Simulation summary

Compound & System & Theory & Remark & ²H quadrupole coupling constant C_Q [MHz] & EFG tensor asymmetry \\
\hline
amorphous Ga-Zn-O with Ga:Zn = 1:1 & H atom (neighbours Zn at 1.59 Å (which has 3 O), Ga at 1.87 Å (3 O); nearest O at 2.40 and 2.78 Å; H at 2.19 Å) at an O vacancy holding two H (charge 0; as two H on metals; the missing O was bonded to 2 Ga and 1 Zn; nearest metals Ga at 1.8 Å, Ga at 1.9 Å, Zn at 2.4 Å, Zn at 2.6 Å and Ga at 3.4 Å) & LAK on r²SCAN geometries & such values missed their lab check, which had only other elements; a learned potential made the glass; includes a lasting rearrangement of the glass & 0.073 & 0.23 \\
amorphous Ga-Zn-O with Ga:Zn = 1:5 & H atom (of a hydroxyl; nearest O at 0.993 and 1.83 Å; its O has Ga at 1.93 Å (which has 4 O), Zn at 2.13 Å (4 O), Zn at 2.19 Å (4 O)) at interstitial H (charge +1; as a hydroxyl; nearest metals Zn at 2.4 Å, Ga at 2.5 Å, Zn at 2.6 Å, Ga at 2.6 Å and Zn at 2.8 Å) & r²SCAN & such values missed their lab check, which had only other elements; a learned potential made the glass & 0.216 & 0.04 \\
a-In–Ga–Zn–O with cation ratio In:Ga:Zn = 10:1:1 & H atom (neighbours In at 1.79 Å (which has 4 O); nearest O at 2.51 and 2.52 Å) at interstitial H (charge -1; as H on metal; nearest metals In at 1.8 Å, Ga at 2.3 Å, In at 2.9 Å, In at 2.9 Å and In at 3.7 Å) & r²SCAN & such values missed their lab check, which had only other elements; a learned potential made the glass; usually not the lowest form at this charge & 0.054 & 0.11 \\
amorphous Ga-Zn-O with Ga:Zn = 5:1 & H atom (neighbours Ga at 1.70 Å (which has 4 O), Zn at 1.72 Å (4 O); nearest O at 2.45 and 2.52 Å) at an O vacancy with one H 2.4 Å away (charge -1; as H on metal; the missing O was bonded to 3 Ga; the metals nearest to the vacant site are Ga at 1.5 Å, Ga at 1.7 Å, Ga at 2.1 Å, Ga at 3.1 Å and Zn at 3.4 Å) & r²SCAN & such values missed their lab check, which had only other elements; a learned potential made the glass; metals trap two of the electrons; the sign means little, as η is near 1 & 0.044 & 0.91 \\
amorphous In-Ga-O with In:Ga = 3:1 & H atom (of a hydroxyl; nearest O at 0.972 and 2.11 Å; its O has In at 2.25 Å (which has 6 O), In at 2.25 Å (6 O), In at 2.63 Å (6 O)) at interstitial H (charge +1; as a hydroxyl; nearest metals Ga at 2.5 Å, In at 2.5 Å, In at 2.6 Å, In at 2.6 Å and In at 3.1 Å) & HSE06 on r²SCAN geometries & such values missed their lab check, which had only other elements; a learned potential made the glass & 0.276 & 0.05 \\
amorphous InGaZnO4 & H atom (of a hydroxyl; nearest O at 0.970 and 2.41 Å; its O has Zn at 2.03 Å (which has 4 O), Zn at 2.07 Å (5 O), In at 2.35 Å (6 O)) at interstitial H (charge +1; as a hydroxyl; nearest metals In at 2.5 Å, Zn at 2.5 Å, Zn at 2.5 Å, Ga at 2.8 Å and Zn at 3.1 Å) & LAK on r²SCAN geometries & such values missed their lab check, which had only other elements; a learned potential made the glass & 0.289 & 0.02 \\
a-In–Ga–Zn–O with cation ratio In:Ga:Zn = 2:1:2 & H atom (of a hydroxyl; nearest O at 0.991 and 1.71 Å; its O has Zn at 2.02 Å (which has 5 O), In at 2.33 Å (5 O), In at 2.33 Å (5 O)) at interstitial H (charge -1; as a hydroxyl; nearest metals Zn at 2.5 Å, In at 2.7 Å, In at 2.8 Å, In at 3.0 Å and Zn at 3.1 Å) & r²SCAN & such values missed their lab check, which had only other elements; a learned potential made the glass; metals trap two of the electrons, and in HSE06 such forms are almost never as stable as charge +1; includes a lasting rearrangement of the glass & 0.219 & 0.03 \\
a-In–Ga–Zn–O with cation ratio In:Ga:Zn = 2:3:1 & H atom (neighbours Ga at 1.55 Å (which has 3 O), In at 2.03 Å (5 O); nearest O at 2.52 and 2.58 Å; H at 2.03 Å) at an O vacancy holding two H (charge 0; as two H on metals; the missing O was bonded to 1 In, 2 Ga and 1 Zn; nearest metals Ga at 2.0 Å, Ga at 2.2 Å, In at 2.3 Å, Zn at 2.8 Å and Ga at 3.4 Å) & r²SCAN & such values missed their lab check, which had only other elements; a learned potential made the glass & 0.089 & 0.20 \\
a-In–Ga–Zn–O with cation ratio In:Ga:Zn = 1:3:2 & H atom (neighbours Ga at 1.63 Å (which has 4 O), Zn at 1.66 Å (3 O); nearest O at 2.37 and 2.52 Å; H at 2.03 Å) at an O vacancy holding two H (charge 0; as two H on metals; the missing O was bonded to 2 Ga and 2 Zn; nearest metals Zn at 1.9 Å, Ga at 2.0 Å, Ga at 2.1 Å, Zn at 2.4 Å and Zn at 3.4 Å) & r²SCAN & such values missed their lab check, which had only other elements; a learned potential made the glass & 0.074 & 0.47 \\
a-In–Ga–Zn–O with cation ratio In:Ga:Zn = 1:4:1 & H atom (neighbours Ga at 1.58 Å (which has 4 O), Ga at 1.92 Å (5 O); nearest O at 2.30 and 2.50 Å) at an O vacancy holding one H (charge -1; as H on metal; the missing O was bonded to 2 Ga; nearest metals Ga at 1.9 Å, Ga at 2.3 Å, Zn at 2.6 Å, Ga at 2.9 Å and Zn at 3.0 Å) & LAK on r²SCAN geometries & such values missed their lab check, which had only other elements; a learned potential made the glass; metals trap two of the electrons, and in HSE06 such forms are almost never as stable as charge +1 & 0.091 & 0.14 \\
amorphous In-Ga-O with In:Ga = 1:1 & H atom (neighbours In at 1.84 Å (which has 5 O), In at 1.99 Å (5 O); nearest O at 2.46 and 2.52 Å) at an O vacancy holding one H (charge -1; as H on metal; the missing O was bonded to 1 In and 2 Ga; nearest metals Ga at 1.6 Å, Ga at 1.6 Å, In at 2.3 Å, In at 3.4 Å and Ga at 3.6 Å) & LAK on r²SCAN geometries & such values missed their lab check, which had only other elements; a learned potential made the glass; metals trap two of the electrons, and in HSE06 such forms are almost never as stable as charge +1 & 0.045 & 0.49 \\
a-In–Ga–Zn–O with cation ratio In:Ga:Zn = 3:2:1 & H atom (neighbours In at 1.79 Å (which has 4 O); nearest O at 2.65 and 2.85 Å) at an O vacancy holding one H (charge -1; as H on metal; the missing O was bonded to 2 In, 1 Ga and 1 Zn; nearest metals Ga at 2.1 Å, In at 2.1 Å, Zn at 2.5 Å, In at 2.5 Å and In at 3.6 Å) & HSE06 on r²SCAN geometries & such values missed their lab check, which had only other elements; a learned potential made the glass; metals trap two of the electrons, and in HSE06 such forms are almost never as stable as charge +1; includes a lasting rearrangement of the glass & 0.055 & 0.03 \\
amorphous Ga-Zn oxide (Ga:Zn = 2:1) & H atom (of a hydroxyl; nearest O at 0.969 and 2.23 Å; its O has Ga at 1.88 Å (which has 5 O), Zn at 2.01 Å (3 O)) at interstitial H (charge -1; as a hydroxyl; nearest metals Ga at 2.4 Å, Zn at 2.5 Å, Zn at 3.1 Å, Ga at 3.1 Å and Zn at 3.2 Å) & HSE06 on r²SCAN geometries & such values missed their lab check, which had only other elements; a learned potential made the glass; it may ionize in a larger cell; metals trap two of the electrons & 0.289 & 0.06 \\
amorphous In-Ga-O with In:Ga = 1:2 & H atom (of a hydroxyl; nearest O at 0.986 and 1.70 Å; its O has Ga at 1.90 Å (which has 4 O), Ga at 2.15 Å (6 O), In at 2.59 Å (5 O)) at interstitial H (charge +1; as a hydroxyl; nearest metals Ga at 2.3 Å, Ga at 2.7 Å, In at 2.7 Å, Ga at 2.8 Å and Ga at 2.9 Å) & r²SCAN & such values missed their lab check, which had only other elements; a learned potential made the glass; includes a lasting rearrangement of the glass & 0.227 & 0.09 \\
amorphous In-Zn oxide (In:Zn = 1:2) & H atom (neighbours Zn at 1.60 Å (which has 3 O), Zn at 1.73 Å (3 O), Zn at 2.19 Å (3 O); nearest O at 2.42 and 2.63 Å) at an O vacancy holding one H (charge -1; as H on metal; the missing O was bonded to 4 Zn; nearest metals Zn at 1.7 Å, Zn at 1.7 Å, Zn at 1.9 Å, Zn at 2.3 Å and Zn at 3.2 Å) & r²SCAN & such values missed their lab check, which had only other elements; a learned potential made the glass; it may ionize in a larger cell; metals trap two of the electrons, and in HSE06 such forms are almost never as stable as charge +1 & 0.056 & 0.76 \\
amorphous In-Zn oxide (In:Zn = 1:1) & H atom (neighbours Zn at 1.83 Å (which has 4 O), In at 1.95 Å (5 O), In at 2.00 Å (5 O); nearest O at 2.36 and 2.37 Å) at an O vacancy with one H 4.6 Å away (charge -1; as H on metal; the missing O was bonded to 3 In and 1 Zn; the metals nearest to the vacant site are In at 1.7 Å, In at 2.3 Å, In at 2.5 Å, In at 2.5 Å and Zn at 3.5 Å) & r²SCAN & such values missed their lab check, which had only other elements; a learned potential made the glass; it may ionize in a larger cell; metals trap two of the electrons, and in HSE06 such forms are almost never as stable as charge +1 & -0.039 & 0.67 \\
a-In–Ga–Zn–O with cation ratio In:Ga:Zn = 3:1:1 & H atom (of a hydroxyl; nearest O at 1.003 and 1.63 Å; its O has In at 2.20 Å (which has 5 O), In at 2.22 Å (5 O), In at 2.40 Å (6 O)) at interstitial H (charge +1; as a hydroxyl; nearest metals In at 2.6 Å, Ga at 2.7 Å, In at 2.7 Å, In at 2.8 Å and In at 2.8 Å) & LAK on r²SCAN geometries & such values missed their lab check, which had only other elements; a learned potential made the glass & 0.181 & 0.09 \\
amorphous In-Zn-O with In:Zn = 1:5 & H atom (neighbours Zn at 1.75 Å (which has 3 O), In at 2.03 Å (4 O); nearest O at 2.79 and 2.82 Å) at an O vacancy holding one H (charge +1; as H on metal; the missing O was bonded to 2 In and 2 Zn; nearest metals Zn at 2.0 Å, Zn at 2.0 Å, In at 2.2 Å, In at 2.9 Å and Zn at 3.2 Å) & r²SCAN & such values missed their lab check, which had only other elements; a learned potential made the glass & 0.038 & 0.50 \\
a-In–Ga–Zn–O with cation ratio In:Ga:Zn = 3:1:2 & H atom (neighbours In at 1.82 Å (which has 4 O), Zn at 1.98 Å (5 O); nearest O at 2.65 and 2.67 Å) at interstitial H (charge -1; as H on metal; nearest metals In at 1.8 Å, Zn at 2.0 Å, Ga at 2.7 Å, In at 2.8 Å and Zn at 2.9 Å) & r²SCAN & such values missed their lab check, which had only other elements; a learned potential made the glass; usually not the lowest form at this charge; includes a lasting rearrangement of the glass & 0.040 & 0.34 \\
amorphous form of In$_{2}$O$_{3}$ & H atom (of a hydroxyl; nearest O at 1.027 and 1.44 Å; its O has In at 2.11 Å (which has 5 O), In at 2.25 Å (4 O), In at 2.46 Å (5 O)) at interstitial H (charge -1; as a hydroxyl; nearest metals In at 2.5 Å, In at 2.7 Å, In at 2.8 Å, In at 2.9 Å and In at 2.9 Å) & r²SCAN & such values missed their lab check, which had only other elements; a learned potential made the glass; it may ionize in a larger cell; metals trap two of the electrons, and in HSE06 such forms are almost never as stable as charge +1; includes a lasting rearrangement of the glass & 0.140 & 0.07 \\